First-principles data

According to LAK + Boltzmann transport with a constant mean free path, Heusler Pt₂ScSn (structure optimized with r2SCAN) (remark: not checked against measurements; the lattice has imaginary phonons at 295 K in one or more functionals) has a transverse Lorentz-force magnetoresistance Δρ/ρ (mean over three axes, B × MFP = 100 T nm) of 1.5 %, a transverse Lorentz-force magnetoresistance Δρ/ρ (mean over three axes, B × MFP = 1000 T nm) of 45 %, a longitudinal orbital magnetoresistance Δρ/ρ at Bℓ = 100 T nm, averaged over three axes of 0.84 % and a longitudinal orbital magnetoresistance Δρ/ρ at Bℓ = 1000 T nm, averaged over three axes of 18 %.
According to LAK + Boltzmann transport with a constant mean free path, Ni2Zn3Ge (space group Fd-3m) (r2SCAN structure) (remark: not checked against measurements) has a transverse Lorentz-force magnetoresistance Δρ/ρ (mean over three axes, B × MFP = 100 T nm) of 3.6 %, a transverse Lorentz-force magnetoresistance Δρ/ρ (mean over three axes, B × MFP = 1000 T nm) of 55 %, a longitudinal orbital magnetoresistance Δρ/ρ at Bℓ = 100 T nm, averaged over three axes of 2.2 % and a longitudinal orbital magnetoresistance Δρ/ρ at Bℓ = 1000 T nm, averaged over three axes of 36 %.
According to r²SCAN + Boltzmann transport with a constant mean free path, V8N (space group P42/mnm) (r2SCAN structure) (remark: not checked against measurements) has a transverse Lorentz-force magnetoresistance Δρ/ρ (mean over three axes, B × MFP = 100 T nm) of 3.9 %, a transverse Lorentz-force magnetoresistance Δρ/ρ (mean over three axes, B × MFP = 1000 T nm) of 73 %, a longitudinal orbital magnetoresistance Δρ/ρ at Bℓ = 100 T nm, averaged over three axes of 1.6 % and a longitudinal orbital magnetoresistance Δρ/ρ at Bℓ = 1000 T nm, averaged over three axes of 24 %.
According to HSE06 + Boltzmann transport with a constant mean free path, RhSnZr (space group P6̄2c) (structure optimized with r2SCAN) (remark: not checked against measurements) has a transverse Lorentz-force magnetoresistance Δρ/ρ (mean over three axes, B × MFP = 100 T nm) of 1.0 %, a transverse Lorentz-force magnetoresistance Δρ/ρ (mean over three axes, B × MFP = 1000 T nm) of 45 %, a longitudinal orbital magnetoresistance Δρ/ρ at Bℓ = 100 T nm, averaged over three axes of 0.63 % and a longitudinal orbital magnetoresistance Δρ/ρ at Bℓ = 1000 T nm, averaged over three axes of 29 %.
At the r²SCAN + Boltzmann transport with a constant mean free path level, alpha-CW (structure optimized with r2SCAN) (remark: not checked against measurements) shows a transverse Lorentz-force magnetoresistance Δρ/ρ (mean over three axes, B × MFP = 100 T nm) of 0.54 %, a transverse Lorentz-force magnetoresistance Δρ/ρ (mean over three axes, B × MFP = 1000 T nm) of 39 %, a longitudinal orbital magnetoresistance Δρ/ρ at Bℓ = 100 T nm, averaged over three axes of 0.025 % and a longitudinal orbital magnetoresistance Δρ/ρ at Bℓ = 1000 T nm, averaged over three axes of 0.83 %.
At the r²SCAN + spin-orbit coupling + Boltzmann transport with a constant mean free path level, B₂CoTa (space group Pnma) (r2SCAN-optimized geometry with lattice parameters b < a < c) (remark: not checked against measurements) shows a transverse Lorentz-force magnetoresistance Δρ/ρ (mean over three axes, B × MFP = 100 T nm) of 2.6 %, a transverse Lorentz-force magnetoresistance Δρ/ρ (mean over three axes, B × MFP = 1000 T nm) of 90 %, a longitudinal orbital magnetoresistance Δρ/ρ at Bℓ = 100 T nm, averaged over three axes of 0.74 % and a longitudinal orbital magnetoresistance Δρ/ρ at Bℓ = 1000 T nm, averaged over three axes of 16 %.
According to r²SCAN + spin-orbit coupling + Boltzmann transport with a constant mean free path, B₃Ru₇ (space group P6₃mc) (structure optimized with r2SCAN) (remark: not checked against measurements) has a transverse Lorentz-force magnetoresistance Δρ/ρ (mean over three axes, B × MFP = 100 T nm) of 4.1 %, a transverse Lorentz-force magnetoresistance Δρ/ρ (mean over three axes, B × MFP = 1000 T nm) of 76 %, a longitudinal orbital magnetoresistance Δρ/ρ at Bℓ = 100 T nm, averaged over three axes of 1.6 % and a longitudinal orbital magnetoresistance Δρ/ρ at Bℓ = 1000 T nm, averaged over three axes of 22 %.
At the PBEsol + Boltzmann transport with a constant mean free path level, Hf₂InPd₂ (space group P4/mbm) (structure optimized with r2SCAN) (remark: not checked against measurements) shows a transverse Lorentz-force magnetoresistance Δρ/ρ (mean over three axes, B × MFP = 100 T nm) of 1.5 %, a transverse Lorentz-force magnetoresistance Δρ/ρ (mean over three axes, B × MFP = 1000 T nm) of 45 %, a longitudinal orbital magnetoresistance Δρ/ρ at Bℓ = 100 T nm, averaged over three axes of 1.4 % and a longitudinal orbital magnetoresistance Δρ/ρ at Bℓ = 1000 T nm, averaged over three axes of 31 %.
At the PBEsol + Boltzmann transport with a constant mean free path level, La₃Pd₄Si₄ (space group Immm) (structure optimized with r2SCAN, axes chosen so that c > b > a) (remark: not checked against measurements) shows a transverse Lorentz-force magnetoresistance Δρ/ρ (mean over three axes, B × MFP = 100 T nm) of 2.6 %, a transverse Lorentz-force magnetoresistance Δρ/ρ (mean over three axes, B × MFP = 1000 T nm) of 62 %, a longitudinal orbital magnetoresistance Δρ/ρ at Bℓ = 100 T nm, averaged over three axes of 0.98 % and a longitudinal orbital magnetoresistance Δρ/ρ at Bℓ = 1000 T nm, averaged over three axes of 16 %.
At the LAK + Boltzmann transport with a constant mean free path level, antifluorite PRh₂ (structure optimized with r2SCAN) (remark: not checked against measurements) shows a transverse Lorentz-force magnetoresistance Δρ/ρ (mean over three axes, B × MFP = 100 T nm) of 0.27 %, a transverse Lorentz-force magnetoresistance Δρ/ρ (mean over three axes, B × MFP = 1000 T nm) of 13 %, a longitudinal orbital magnetoresistance Δρ/ρ at Bℓ = 100 T nm, averaged over three axes of 0.073 % and a longitudinal orbital magnetoresistance Δρ/ρ at Bℓ = 1000 T nm, averaged over three axes of 2.0 %.
At the r²SCAN + Boltzmann transport with a constant mean free path level, Ge₂Ru₂Sr (space group I4/mmm) (structure optimized with r2SCAN) (remark: not checked against measurements) shows a transverse Lorentz-force magnetoresistance Δρ/ρ (mean over three axes, B × MFP = 100 T nm) of 1.2 %, a transverse Lorentz-force magnetoresistance Δρ/ρ (mean over three axes, B × MFP = 1000 T nm) of 36 %, a longitudinal orbital magnetoresistance Δρ/ρ at Bℓ = 100 T nm, averaged over three axes of 0.16 % and a longitudinal orbital magnetoresistance Δρ/ρ at Bℓ = 1000 T nm, averaged over three axes of 4.5 %.
At the PBEsol + Boltzmann transport with a constant mean free path level, La₃Ni₃Zn (space group Cmcm) (structure optimized with r2SCAN, axes chosen so that c > b > a) (remark: not checked against measurements) shows a transverse Lorentz-force magnetoresistance Δρ/ρ (mean over three axes, B × MFP = 100 T nm) of 3.5 %, a transverse Lorentz-force magnetoresistance Δρ/ρ (mean over three axes, B × MFP = 1000 T nm) of 70 %, a longitudinal orbital magnetoresistance Δρ/ρ at Bℓ = 100 T nm, averaged over three axes of 1.5 % and a longitudinal orbital magnetoresistance Δρ/ρ at Bℓ = 1000 T nm, averaged over three axes of 20 %.
According to r²SCAN + Boltzmann transport with a constant mean free path, La4CoCd (space group F-43m) (r2SCAN structure) (remark: not checked against measurements) has a transverse Lorentz-force magnetoresistance Δρ/ρ (mean over three axes, B × MFP = 100 T nm) of 3.7 %, a transverse Lorentz-force magnetoresistance Δρ/ρ (mean over three axes, B × MFP = 1000 T nm) of 88 %, a longitudinal orbital magnetoresistance Δρ/ρ at Bℓ = 100 T nm, averaged over three axes of 1.2 % and a longitudinal orbital magnetoresistance Δρ/ρ at Bℓ = 1000 T nm, averaged over three axes of 16 %.
According to r²SCAN + Boltzmann transport with a constant mean free path, Bi₂Pd₃S₂ (space group C2/m) (r2SCAN-relaxed structure, c < b < a) (remark: not checked against measurements) has a transverse Lorentz-force magnetoresistance Δρ/ρ (mean over three axes, B × MFP = 100 T nm) of 1.6 %, a transverse Lorentz-force magnetoresistance Δρ/ρ (mean over three axes, B × MFP = 1000 T nm) of 48 %, a longitudinal orbital magnetoresistance Δρ/ρ at Bℓ = 100 T nm, averaged over three axes of 0.79 % and a longitudinal orbital magnetoresistance Δρ/ρ at Bℓ = 1000 T nm, averaged over three axes of 16 %.
According to HSE06 + Boltzmann transport with a constant mean free path, bcc Ta (structure optimized with r2SCAN) (remark: not checked against measurements) has a transverse Lorentz-force magnetoresistance Δρ/ρ (mean over three axes, B × MFP = 100 T nm) of 0.15 %, a transverse Lorentz-force magnetoresistance Δρ/ρ (mean over three axes, B × MFP = 1000 T nm) of 9.0 %, a longitudinal orbital magnetoresistance Δρ/ρ at Bℓ = 100 T nm, averaged over three axes of 0.060 % and a longitudinal orbital magnetoresistance Δρ/ρ at Bℓ = 1000 T nm, averaged over three axes of 2.3 %.
According to HSE06 + Boltzmann transport with a constant mean free path, CaIr2Ge2 (space group I4/mmm) (r2SCAN structure) (remark: not checked against measurements) has a transverse Lorentz-force magnetoresistance Δρ/ρ (mean over three axes, B × MFP = 100 T nm) of 0.42 %, a transverse Lorentz-force magnetoresistance Δρ/ρ (mean over three axes, B × MFP = 1000 T nm) of 15 %, a longitudinal orbital magnetoresistance Δρ/ρ at Bℓ = 100 T nm, averaged over three axes of 0.16 % and a longitudinal orbital magnetoresistance Δρ/ρ at Bℓ = 1000 T nm, averaged over three axes of 7.3 %.